DFT results

With rev-vdW-DF2, we obtain for Mo* on Si-terminated Mo3Si(110) pre-covered with 11.8 Si nm⁻² (surface cell area 1.35 nm²) (remark: the surface itself rearranges) a shortest bond from adsorbate Mo to surface Si of 2.50 Å and a shortest bond from adsorbate Mo to surface Mo of 2.63 Å.